Simulation summary

crystal  symmetry  case  theory  result
nickel hydride Ni₂H  R3̄m, #166  spin-unpolarized  DFT (PBE)  energy with respect to the ferromagnetically initialized state 2.77 meV per Ni atom
Hf₂TaS₂Se₄  -  sheet, in-plane εxx = εyy = +0.75%  DFT (PBE)  DOS near EF (about ±0.2 eV) 0.314 states/eV per atom
bismuth telluride  -  sheet  DFT-LDA  theoretical direct gap Eg,dir 1.112 eV
lithium copper aluminum oxide LiCu₃Al₄O₈  C2, #5  -  MACE-MPA-0 (machine-learned potential)  E_form -2.2 eV per atom
tin silicide SnSi₇  P4̄3m, #215  lattice fixed to that of Si₇Ge  GFN1-xTB (tight binding)  longitudinal wave speed cL in a polycrystal 7.170 km/s; speed of sound (shear waves, polycrystal) 3.608 km/s; ΘD (elastic) 428.1 K
indium gallium sulfide InGa₃S₄  P3m1, #156  +3% strain applied along the [11̄00] axis  DFT-LDA  ΔE vs. the undeformed cell 5.540 meV atom⁻¹; uniaxial tensile stress (negative in compression) 2.730 GPa
ZrTiGeSi3  C2  +2% biaxial strain in the (001) plane  DFT (PBEsol)  DOS near EF (about ±0.2 eV) 0.345 states/eV per atom
Ti₃N₂O₃  Cmc2₁, #36  (001) biaxial strain, ε = +1.6%  DFT (PBE)  ΔE vs. the undeformed cell 6.681 meV atom⁻¹; average in-plane stress (σxx + σyy)/2 (tensile > 0) 5.723 GPa